Calculated properties

According to revPBE+D3(BJ), the (100) face of Si₃C₂Ge [I4̄m2] (6.5 Å slab) has a vacuum work function of 4.36 eV.